crystal	system	theory	remark	C_Q (e²qQ/h) of ¹¹⁵In [MHz]
a-InGaZnO4 at a low density of 4.75 g/cm³	In atom (bonded to 6 O at 2.15 to 2.32 Å), pristine structure from quench run 7	LAK on r2SCAN geometries	such values missed their lab check, which had only other elements; a learned potential made the glass	-149